| compound | symmetry | system | theory | remark | result |
|---|---|---|---|---|---|
| bare Ru(0001) | - | reaction [C2H3O2]* + Ru(tmm)(CO)3 → [C2H3O2]Ru(tmm)(CO)2* + CO (Ru(tmm)(CO)3 = tricarbonyl(trimethylenemethane)ruthenium) at a full inhibitor layer of acetic acid (bound by AcOH → C2H3O2* + ½ H2; 7.6 per nm²), 1.57 nm² cell, gas at 10 Pa | transition-state theory on rev-vdW-DF2//r2SCAN+rVV10 | not checked against measurements; an unconfirmed saddle; with estimated vibrations | activation energy of the reaction from the adsorbed state, from the local Arrhenius slope at 250 °C 2.26 eV; log10[k(250 °C)/s⁻¹] for the adsorbed precursor state reacting -9.3; log10 of the reverse rate constant in s⁻¹ at 250 °C 7.2; log10 of the reactive uptake coefficient at 250 °C -25.0 |
| amorphous InGaZnO4 cooled from the melt at 270 K/ps | - | O atom (neighbours Ga at 1.86 Å (which has 4 O), Ga at 1.99 Å (5 O), Zn at 2.04 Å (4 O), Zn at 2.47 Å (4 O); 2.45 Å from the defect) at an O vacancy holding one H (charge +1; as H on metal; the missing O was bonded to 1 Ga and 3 Zn; nearest metals Ga at 1.8 Å, Zn at 2.1 Å, Zn at 2.3 Å, Zn at 2.8 Å and Zn at 2.9 Å) | r²SCAN | not checked against measurements; a learned potential made the glass; without the cell's charged background, about 0.2 eV higher per unit of positive charge; with the core hole its sign may differ | ΔEB(O 1s, initial state) with respect to the pristine-film O average 0.35 eV; initial-state ΔBE(O 1s) vs. the same atom without the defect 0.74 eV |
| a-HfO2 between two TiN(001) contacts (5.2 extra O/nm²) | - | Ti atom (bonded to 5 N at 1.99 to 2.25 Å and 1 O at 2.06 Å; bonded to the added N; in the electrode's outer plane) at interstitial N (1.2 Å outside the electrode's outer plane) in a stack | LAK ΔSCF on r2SCAN geometries | atoms' shifts narrowly missed their lab check; one small model of the interface; the stack has a lower, rebuilt form; includes a wider rearrangement of the stack | XPS binding-energy shift of Ti 2p from the same atom's defect-free value -0.32 eV |
| SiCH2CHCH2* → CH2CHCH2* + Si* step on the Si-terminated NiSi2(111) slab | - | - | harmonic transition-state theory on RPBE//rev-vdW-DF2 | - | log10 k_fwd (s⁻¹) at 200 °C 6.1; log10 k_fwd (s⁻¹) at 300 °C 7.5; log10 k_fwd (s⁻¹) at 400 °C 8.4; log10 kb (s⁻¹ per site, unit coverages) at 300 °C 6.4 |
| tetragonal (P42/nmc) phase of HfO2 doped with Fe on 12.5% of cation sites, with 3.12% of the O sites vacant for charge compensation | - | fully relaxed, single Hf28Fe4O62 SQS | PBEsol | not checked against measurements; the tetragonal cell is distorted, and is tetragonal only on average | average high-frequency dielectric constant ε∞ 5.46 |
| clean m-HfO2(-111) | - | C atom (bonded to O and 2 C, and to O of the surface) of intact adsorbed hexafluoroacetylacetone (enol), adsorption density 0.76 nm⁻² | PBEsol ΔSCF on r2SCAN+rVV10 geometries | its lab check passed, but had no case like this; at best metastable, as a reacted form is lower | BE(C 1s) relative to E_vac of the surface prior to adsorption (single-line experimental calibration) 294.13 eV |
| β-Si3N4(0001) with 6.0 NH2 and 6.0 NH per nm² | - | band of the antisymmetric Si-N stretch of N bonded to Hf and two Si (one mode per cell) at the reacting site before the step N-HfCl3* + NH3 → N-HfCl2(NH2)* + HCl (earlier: HfCl4 binds at N-H and loses Cl as HCl), 1.5 nm² cell | r2SCAN+rVV10 | such values missed their lab check in r2SCAN+rVV10 | harmonic vibrational frequency 1045 1/cm; harmonic band position after H → D exchange 1046 1/cm |
| a-SiBCN (8 at.% H, Si28B24N54C8H10 supercell) | - | reaction B-C + NH3 → B-NH2 + H-C of one molecule with one B-C bond, for one typical 1.57 Å bond joining the target B (neighbors: 2 N, 1 C) to the leaving C (neighbors: 2 B, 2 Si, angles to this bond 108°, 113° and 114°) | r2SCAN+rVV10 | the glass is a bond-switching model; this glass's gap and easiest reactions may be those of defects | ZPE correction to the energy of the reactant complex (relative to the isolated molecule and pristine glass) 0.16 eV; ZPE correction to the barrier measured from the separated reactants (free gas and empty glass) 0.06 eV; zero-point energy correction to the reaction energy (relative to the free gas and the empty glass) 0.16 eV |
| an isolated pair of neutral Ne and Ru atoms | - | lowest electronic state found, head-on collision, by centre-of-mass energy | scalar-relativistic CCSD(T) | not checked against measurements | r_min(E = 1000 eV) 0.479 Å; r_min(E = 3000 eV) 0.3134 Å |
| gaseous GeCl3(O2CH)⁻ | - | doublet, anion of: trichloro(formato)germane | ωB97X-D3(BJ) | - | highest Hirshfeld atomic spin density on any Cl atom 0.23; Hirshfeld spin population on the formato ligand 0.04 |
| wurtzite GaN | P63mc | Os on Ga's site, net spin 1 μB at charge +2 and 0 μB at charge +1 | HISS | such values missed their lab check | photon energy of vertical emission on electron capture at charge +2, if radiative 2.24 eV; vertical optical transition energy for electron ionization at q = +1 3.40 eV; classical (Franck-Condon) emission energy for radiative hole capture at charge +1 0.66 eV; vertical valence-band-to-defect transition energy, initial charge +2 1.82 eV |
| gas-phase dissociative electron attachment e⁻ + SiMe3(CF3) → SiMe2(CF3)⁻ + CH3 | - | - | PBE0-D3(BJ)//ωB97X-D3(BJ) | not checked against measurements | thermochemical threshold at 0 K 2.30 eV |